Simulation summary

compound & case & theory & remark & result \\
\hline
aqueous cleavage of the Si-N bond of Si(OSi(OH)3)(OH)2-NHSiH3 (a cluster model of nitride with silica on it) by acid hydrolysis with H3O⁺ & 1 M etchant, 3 more waters treated explicitly, associative channel & ωB97M-V/SMD//B3LYP-D4 & this method missed its lab check; the change with temperature is unreliable; ωB97M-V's Si-N barriers are far below those from measured etch rates & Gibbs energy barrier at 80 °C (largest rise from the reactants or any minimum reached first) 55.7 kJ/mol; log10 of the Eyring rate per bond in s⁻¹ (80 °C, 1 mol/L of etchant) 4.6; Gibbs energy barrier at 160 °C (largest rise from the reactants or any minimum reached first) 75.4 kJ/mol; log10 of the Eyring rate per bond in s⁻¹ (160 °C, 1 mol/L of etchant) 3.9 \\
aqueous GeH₂(SiH₃)-OH + H₂O₂ reaction (Ge–O cleaved, etchant O–O bond preserved, SiGe cluster model) & 1 M etchant, 3 more waters treated explicitly, associative channel & ωB97M-V/SMD//B3LYP-D4 & this method missed its lab check; the change with temperature is unreliable & Gibbs energy barrier at 80 °C (largest rise from the reactants or any minimum reached first) 104.7 kJ/mol; log10 of the Eyring rate per bond in s⁻¹ (80 °C, 1 mol/L of etchant) -2.6 \\
wet chemical oxidation of the Si-Si bond in silicon (cluster model SiH₂(OH)-SiH(SiH₃)₂) by aqueous HO₂⁻ & reactants plus 3 explicit H2O, etchant conc. 1 M, multistep oxidative route & ωB97M-V/SMD//B3LYP-D4 & this method missed its lab check; the change with temperature is unreliable & Gibbs energy barrier at 80 °C (largest rise from the reactants or any minimum reached first) 29.5 kJ/mol; log10 of the Eyring rate per bond in s⁻¹ (80 °C, 1 mol/L of etchant) 8.5 \\
Si–O bond scission in Si(OH)₃-OSiF₃, a molecular model of SiO₂, via acidic hydrolysis with H₃O⁺ in water & 1 M etchant, 3 more waters treated explicitly, associative channel & ωB97M-V/SMD//B3LYP-D4 & this method missed its lab check; the change with temperature is unreliable; probably too high, as the hydronium must stay beside the bond & Gibbs energy barrier at 80 °C (largest rise from the reactants or any minimum reached first) 90.5 kJ/mol; log10 of the Eyring rate per bond in s⁻¹ (80 °C, 1 mol/L of etchant) -0.5; Gibbs energy barrier at 160 °C (largest rise from the reactants or any minimum reached first) 105.6 kJ/mol; log10 of the Eyring rate per bond in s⁻¹ (160 °C, 1 mol/L of etchant) 0.2 \\
cleavage of the Si–C bond of SiF₃–CH₃, a molecular model of a low-κ organosilicate dielectric, by a pair of HF molecules in water & microsolvated by 3 additional H2O, c(preassociated etchant) = 1 mol/L, associative path & ωB97M-V/SMD//B3LYP-D4 & this method missed its lab check; the change with temperature is unreliable & Gibbs energy barrier at 80 °C (largest rise from the reactants or any minimum reached first) 151.3 kJ/mol; log10 of the Eyring rate per bond in s⁻¹ (80 °C, 1 mol/L of preassociated etchant) -9.5 \\
cleavage of the In–P bond by aqueous HF₂⁻ in the In(OH)₂(H₂O)-PH₂ cluster model of InP & 3 extra explicit H2O, [etchant] = 1 M, incoming ligand coordinates to the metal first & ωB97M-V/SMD//B3LYP-D4 & this method missed its lab check; the change with temperature is unreliable; the metal has fewer neighbors than in many solids, so may react far more easily than its film; the metal may hold too few waters; ωB97M-V's barriers on metals are below measured ones & Gibbs energy barrier at 80 °C (largest rise from the reactants or any minimum reached first, even off the path) 79.7 kJ/mol; log10 of the Eyring rate per bond in s⁻¹ (80 °C, 1 mol/L of etchant) 1.1 \\
Ge–Ge bond cleavage in Ge(GeH₃)(OH)₂-GeH₃ (Ge cluster model) by H2O, assisted by H₃PO₄, in aqueous solution & 3 more waters included explicitly, 1 mol dm⁻³ etchant, proceeds directly with no adduct & ωB97M-V/SMD//B3LYP-D4 & this method missed its lab check; the change with temperature is unreliable; ωB97M-V's barriers for Ge and SiGe are far above those from measured etch rates & Gibbs energy barrier at 80 °C (largest rise from the reactants or any minimum reached first) 154.6 kJ/mol; log10 of the Eyring rate per bond in s⁻¹ (80 °C, 1 mol/L of etchant) -10.0; Gibbs energy barrier at 160 °C (largest rise from the reactants or any minimum reached first) 171.8 kJ/mol; log10 of the Eyring rate per bond in s⁻¹ (160 °C, 1 mol/L of etchant) -7.8 \\
aqueous cleavage of the Si-O bond of Si(OH)-O at a corner of the cage Si4O6, whose other corners bear H (a cluster model of SiO2) by water & 3 additional explicit water molecules, pure water, associative mechanism & ωB97M-V/SMD//B3LYP-D4 & this method missed its lab check; the change with temperature is unreliable & Gibbs energy barrier at 80 °C (largest rise from the reactants or any minimum reached first) 72.5 kJ/mol; log10 of the Eyring rate per bond in s⁻¹ (80 °C, in pure water) 2.1; Gibbs energy barrier at 160 °C (largest rise from the reactants or any minimum reached first) 87.2 kJ/mol; log10 of the Eyring rate per bond in s⁻¹ (160 °C, in pure water) 2.4 \\
the aqueous cleavage of the Si-N bond of Si(NHSiH3)(NH2)2-NHSiH3 (a cluster model of silicon nitride) by water (helped by H3PO4) & 3 further explicit waters, etchant at 1 mol/L, associative path & ωB97M-V/SMD//B3LYP-D4 & this method missed its lab check; the change with temperature is unreliable; probably overstates the barrier, as another protonated group would leave first; ωB97M-V's Si-N barriers are far below those from measured etch rates & Gibbs energy barrier at 80 °C (largest rise from the reactants or any minimum reached first) 36.4 kJ/mol; log10 of the Eyring rate per bond in s⁻¹ (80 °C, 1 mol/L of etchant) 7.5; Gibbs energy barrier at 160 °C (largest rise from the reactants or any minimum reached first) 45.3 kJ/mol; log10 of the Eyring rate per bond in s⁻¹ (160 °C, 1 mol/L of etchant) 7.5 \\
Si-Si scission by H2O(l) (Si model cluster: SiH(SiH₃)F-SiH₃) & 3 additional explicit water molecules, pure water, associative mechanism & ωB97M-V/SMD//B3LYP-D4 & this method missed its lab check; the change with temperature is unreliable & Gibbs energy barrier at 80 °C (largest rise from the reactants or any minimum reached first) 99.6 kJ/mol; log10 of the Eyring rate per bond in s⁻¹ (80 °C, in pure water) -1.9; Gibbs energy barrier at 160 °C (largest rise from the reactants or any minimum reached first) 111.8 kJ/mol; log10 of the Eyring rate per bond in s⁻¹ (160 °C, in pure water) -0.5 \\
the aqueous cleavage of the Ga-O bond of Ga(OH)2(H2O)-OIn(OH)2(H2O) (a cluster model of an oxide of In, Ga, Zn or Sn, such as IGZO or ITO) by HF & 3 further explicit waters, etchant at 1 mol/L, a path on which the metal first binds the new group & ωB97M-V/SMD//B3LYP-D4 & this method missed its lab check; the change with temperature is unreliable; the metal has fewer neighbors than in many solids, so may react far more easily than its film; the metal may hold too few waters; ωB97M-V's barriers on metals are below measured ones; forms with a further bridge, which can be much lower, were left out & Gibbs energy barrier at 80 °C (largest rise from the reactants or any minimum reached first) 27.3 kJ/mol; log10 of the Eyring rate per bond in s⁻¹ (80 °C, 1 mol/L of etchant) 8.8 \\
the aqueous cleavage of the Si-O bond of Si(OH)2F-OSi(OH)3 (a cluster model of SiO2) by acetic acid & 3 further explicit waters, etchant at 1 mol/L, associative path & ωB97M-V/SMD//B3LYP-D4 & this method missed its lab check; the change with temperature is unreliable & Gibbs energy barrier at 80 °C (largest rise from the reactants or any minimum reached first) 83.2 kJ/mol; log10 of the Eyring rate per bond in s⁻¹ (80 °C, 1 mol/L of etchant) 0.6 \\
Si–O bond-breaking reaction of water with Si(OH)₃-OSiH₃ (a cluster mimicking SiO₂) promoted by F⁻(aq) & 1 M etchant, 3 more waters treated explicitly, associative channel & ωB97M-V/SMD//B3LYP-D4 & this method missed its lab check; the change with temperature is unreliable & Gibbs energy barrier at 80 °C (largest rise from the reactants or any minimum reached first) 80.1 kJ/mol; log10 of the Eyring rate per bond in s⁻¹ (80 °C, 1 mol/L of etchant) 1.0 \\
rupture of the Ta–O bond of TaO(OH)₂-OTaO(OH)₂ (a molecular model of Ta₂O₅) on attack by acetic acid in water & 3 extra explicit H2O, [etchant] = 1 M, incoming ligand coordinates to the metal first & ωB97M-V/SMD//B3LYP-D4 & this method missed its lab check; the change with temperature is unreliable; the metal has fewer neighbors than in many solids, so may react far more easily than its film; the metal may hold too few waters; ωB97M-V's barriers on metals are below measured ones; forms with a further bridge, which can be much lower, were left out & Gibbs energy barrier at 80 °C (largest rise from the reactants or any minimum reached first) 78.0 kJ/mol; log10 of the Eyring rate per bond in s⁻¹ (80 °C, 1 mol/L of etchant) 1.3 \\
cleavage of the Si–N bond by aqueous HF₂⁻ in the Si(OH)₃-NHCH₃ cluster model of SiCN & 1 M etchant, 3 more waters treated explicitly, associative channel & ωB97M-V/SMD//B3LYP-D4 & this method missed its lab check; the change with temperature is unreliable; ωB97M-V's Si-N barriers are far below those from measured etch rates & Gibbs energy barrier at 80 °C (largest rise from the reactants or any minimum reached first) 33.7 kJ/mol; log10 of the Eyring rate per bond in s⁻¹ (80 °C, 1 mol/L of etchant) 7.9 \\
rupture of the Si–N linkage of SiF₃–NHSiH₃ (a molecular model of silicon nitride) on reaction with the F⁻ ion in water & no further explicit waters, etchant at 1 mol/L, associative path & ωB97M-V/SMD//B3LYP-D4 & this method missed its lab check; the change with temperature is unreliable; rough, as its top isn't a saddle; with so few waters the separated reactants lie too high, so the etchant seems too reactive; ωB97M-V's Si-N barriers are far below those from measured etch rates & Gibbs energy barrier at 80 °C (largest rise from the reactants or any minimum reached first) 219.1 kJ/mol; log10 of the Eyring rate per bond in s⁻¹ (80 °C, 1 mol/L of etchant) -19.5 \\
aqueous-phase Zr–O bond scission in the ZrO₂ cluster model Zr(OH)₃-OZr(OH)₃ by HO₂⁻ without O–O cleavage in the anion & 3 extra explicit H2O, [etchant] = 1 M, incoming ligand coordinates to the metal first & ωB97M-V/SMD//B3LYP-D4 & this method missed its lab check; the change with temperature is unreliable; the metal has fewer neighbors than in many solids, so may react far more easily than its film; the metal may hold too few waters; ωB97M-V's barriers on metals are below measured ones; forms with a further bridge, which can be much lower, were left out & Gibbs energy barrier at 80 °C (largest rise from the reactants or any minimum reached first) 52.4 kJ/mol; log10 of the Eyring rate per bond in s⁻¹ (80 °C, 1 mol/L of etchant) 5.1 \\
the aqueous cleavage of the Ge-H bond of Ge(SiH3)3-H (a cluster model of SiGe) by water & 3 further explicit waters, in pure water, direct path with no adduct & ωB97M-V/SMD//B3LYP-D4 & this method missed its lab check; the change with temperature is unreliable; ωB97M-V's barriers for Ge and SiGe are far above those from measured etch rates & Gibbs energy barrier at 80 °C (largest rise from the reactants or any minimum reached first) 204.6 kJ/mol; log10 of the Eyring rate per bond in s⁻¹ (80 °C, in pure water) -17.4; Gibbs energy barrier at 160 °C (largest rise from the reactants or any minimum reached first) 216.4 kJ/mol; log10 of the Eyring rate per bond in s⁻¹ (160 °C, in pure water) -13.1 \\
H₃PO₄-mediated In–P bond scission in the InP model cluster InCl₂(H₂O)-PH₂ in water & 3 extra explicit H2O, [etchant] = 1 M, incoming ligand coordinates to the metal first & ωB97M-V/SMD//B3LYP-D4 & this method missed its lab check; the change with temperature is unreliable; the metal has fewer neighbors than in many solids, so may react far more easily than its film; the metal may hold too few waters; ωB97M-V's barriers on metals are below measured ones & Gibbs energy barrier at 80 °C (largest rise from the reactants or any minimum reached first) 67.8 kJ/mol; log10 of the Eyring rate per bond in s⁻¹ (80 °C, 1 mol/L of etchant) 2.8; Gibbs energy barrier at 160 °C (largest rise from the reactants or any minimum reached first) 85.3 kJ/mol; log10 of the Eyring rate per bond in s⁻¹ (160 °C, 1 mol/L of etchant) 2.7 \\
the aqueous cleavage of the Si-O bond of Si(OH)-O at a corner of the cage Si4O6, whose other corners bear H (a cluster model of SiO2) by F⁻ & 3 further explicit waters, etchant at 1 mol/L, associative path & ωB97M-V/SMD//B3LYP-D4 & this method missed its lab check; the change with temperature is unreliable & Gibbs energy barrier at 80 °C (largest rise from the reactants or any minimum reached first) 42.9 kJ/mol; log10 of the Eyring rate per bond in s⁻¹ (80 °C, 1 mol/L of etchant) 6.5 \\
Y silicate Y-O bond cleavage by H₃PO₄ (Y(OH)₂(H₂O)-OSi(OH)₃ cluster, water as solvent) & 3 extra explicit H2O, [etchant] = 1 M, incoming ligand coordinates to the metal first & ωB97M-V/SMD//B3LYP-D4 & this method missed its lab check; the change with temperature is unreliable; rough, as its top isn't a saddle; the metal has fewer neighbors than in many solids, so may react far more easily than its film; the metal may hold too few waters; ωB97M-V's barriers on metals are below measured ones; forms with a further bridge, which can be much lower, were left out & Gibbs energy barrier at 80 °C (largest rise from the reactants or any minimum reached first, even off the path) 54.7 kJ/mol; log10 of the Eyring rate per bond in s⁻¹ (80 °C, 1 mol/L of etchant) 4.8; Gibbs energy barrier at 160 °C (largest rise from the reactants or any minimum reached first, even off the path) 56.0 kJ/mol; log10 of the Eyring rate per bond in s⁻¹ (160 °C, 1 mol/L of etchant) 6.2 \\
solution-phase Si–Cl scission by H₃PO₄ (halogen-etched silicon model cluster Si(SiH₃)₃–Cl, water as solvent) & 1 M etchant, 3 more waters treated explicitly, associative channel & ωB97M-V/SMD//B3LYP-D4 & this method missed its lab check; the change with temperature is unreliable; rough, as its top isn't a saddle & Gibbs energy barrier at 80 °C (largest rise from the reactants or any minimum reached first) 80.7 kJ/mol; log10 of the Eyring rate per bond in s⁻¹ (80 °C, 1 mol/L of etchant) 0.9; Gibbs energy barrier at 160 °C (largest rise from the reactants or any minimum reached first) 96.4 kJ/mol; log10 of the Eyring rate per bond in s⁻¹ (160 °C, 1 mol/L of etchant) 1.3 \\
the aqueous cleavage of the Si-Si bond of Si(SiH3)(CH3)(OH)-SiH3 (a cluster model of silicon with carbon) by HF2⁻ & 3 further explicit waters, etchant at 1 mol/L, associative path & ωB97M-V/SMD//B3LYP-D4 & this method missed its lab check; the change with temperature is unreliable & Gibbs energy barrier at 80 °C (largest rise from the reactants or any minimum reached first) 73.5 kJ/mol; log10 of the Eyring rate per bond in s⁻¹ (80 °C, 1 mol/L of etchant) 2.0 \\
aqueous cleavage of the Zn-O bond of Zn(OH)(H2O)2-OSn(OH)3 (a cluster model of an oxide of In, Ga, Zn or Sn, such as IGZO or ITO) by water & hydrolytic cleavage in neat water with 3 additional explicit waters & ωB97M-V/SMD//B3LYP-D4 & this method missed its lab check; the change with temperature is unreliable; the metal has fewer neighbors than in many solids, so may react far more easily than its film; the metal may hold too few waters; ωB97M-V's barriers on metals are below measured ones; forms with a further bridge, which can be much lower, were left out & Gibbs energy barrier at 80 °C (largest rise from the reactants or any minimum reached first) 25.1 kJ/mol; log10 of the Eyring rate per bond in s⁻¹ (80 °C, in pure water) 9.2; Gibbs energy barrier at 160 °C (largest rise from the reactants or any minimum reached first) 26.4 kJ/mol; log10 of the Eyring rate per bond in s⁻¹ (160 °C, in pure water) 9.8 \\
the aqueous cleavage of the Si-O bond of Si(OH)3-OSiF3 (a cluster model of SiO2) by water (helped by H3PO4) & 3 further explicit waters, etchant at 1 mol/L, associative path & ωB97M-V/SMD//B3LYP-D4 & this method missed its lab check; the change with temperature is unreliable & Gibbs energy barrier at 80 °C (largest rise from the reactants or any minimum reached first) 91.7 kJ/mol; log10 of the Eyring rate per bond in s⁻¹ (80 °C, 1 mol/L of etchant) -0.7; Gibbs energy barrier at 160 °C (largest rise from the reactants or any minimum reached first) 110.9 kJ/mol; log10 of the Eyring rate per bond in s⁻¹ (160 °C, 1 mol/L of etchant) -0.4 \\
Si–N bond cleavage by HF together with H₃O⁺ in the silicon nitride cluster model Si(OH)₃-NHSiH₃ in aqueous solution & microsolvated by 3 additional H2O, c(preassociated etchant) = 1 mol/L, associative path & ωB97M-V/SMD//B3LYP-D4 & this method missed its lab check; the change with temperature is unreliable; ωB97M-V's Si-N barriers are far below those from measured etch rates & Gibbs energy barrier at 80 °C (largest rise from the reactants or any minimum reached first) 38.3 kJ/mol; log10 of the Eyring rate per bond in s⁻¹ (80 °C, 1 mol/L of preassociated etchant) 7.2 \\
Ge-H bond cleavage in Ge(SiH₃)₃-H (a cluster model of SiGe) by F⁻ in aqueous solution & 3 more waters included explicitly, 1 mol dm⁻³ etchant, proceeds directly with no adduct & ωB97M-V/SMD//B3LYP-D4 & this method missed its lab check; the change with temperature is unreliable; a lower path may exist; ωB97M-V's barriers for Ge and SiGe are far above those from measured etch rates & Gibbs energy barrier at 80 °C (largest rise from the reactants or any minimum reached first) 192.6 kJ/mol; log10 of the Eyring rate per bond in s⁻¹ (80 °C, 1 mol/L of etchant) -15.6 \\
the aqueous oxidation of the Ge-Ge bond of GeH2(OH)-GeH3 (a cluster model of germanium) by HO2⁻ & 3 further explicit waters, etchant at 1 mol/L, one-step oxidation & ωB97M-V/SMD//B3LYP-D4 & this method missed its lab check; the change with temperature is unreliable; ωB97M-V's barriers for Ge and SiGe are far above those from measured etch rates & Gibbs energy barrier at 80 °C (largest rise from the reactants or any minimum reached first) 95.4 kJ/mol; log10 of the Eyring rate per bond in s⁻¹ (80 °C, 1 mol/L of etchant) -1.2 \\
aqueous Zr–N bond cleavage by H₂O₂ (O–O bond intact) in the Zr(OH)₃-NHZr(OH)₃ cluster model of an oxidized zirconium nitride surface & 3 extra explicit H2O, [etchant] = 1 M, incoming ligand coordinates to the metal first & ωB97M-V/SMD//B3LYP-D4 & this method missed its lab check; the change with temperature is unreliable; the metal has fewer neighbors than in many solids, so may react far more easily than its film; the metal may hold too few waters; ωB97M-V's barriers on metals are below measured ones; forms with a further bridge, which can be much lower, were left out & Gibbs energy barrier at 80 °C (largest rise from the reactants or any minimum reached first) 59.5 kJ/mol; log10 of the Eyring rate per bond in s⁻¹ (80 °C, 1 mol/L of etchant) 4.1 \\
oxidation of the Si-Si bond in the silicon cluster model SiH₂F-SiH₃ by H₂O₂ in aqueous solution & reactants plus 3 explicit H2O, etchant conc. 1 M, multistep oxidative route & ωB97M-V/SMD//B3LYP-D4 & this method missed its lab check; the change with temperature is unreliable & Gibbs energy barrier at 80 °C (largest rise from the reactants or any minimum reached first) 102.6 kJ/mol \\
aqueous SiH(GeH₃)(OH)-GeH₃ + F⁻ reaction (Si–Ge cleavage, SiGe cluster model) & 1 M etchant, 3 more waters treated explicitly, associative channel & ωB97M-V/SMD//B3LYP-D4 & this method missed its lab check; the change with temperature is unreliable; ωB97M-V's barriers for Ge and SiGe are far above those from measured etch rates & Gibbs energy barrier at 80 °C (largest rise from the reactants or any minimum reached first) 48.0 kJ/mol; log10 of the Eyring rate per bond in s⁻¹ (80 °C, 1 mol/L of etchant) 5.8 \\
aqueous-phase Ge–Ge cleavage reaction of GeF₃-GeH₃ (a cluster model for Ge) with HF & 1 M etchant, 3 more waters treated explicitly, associative channel & ωB97M-V/SMD//B3LYP-D4 & this method missed its lab check; the change with temperature is unreliable; ωB97M-V's barriers for Ge and SiGe are far above those from measured etch rates & Gibbs energy barrier at 80 °C (largest rise from the reactants or any minimum reached first) 195.8 kJ/mol; log10 of the Eyring rate per bond in s⁻¹ (80 °C, 1 mol/L of etchant) -16.1 \\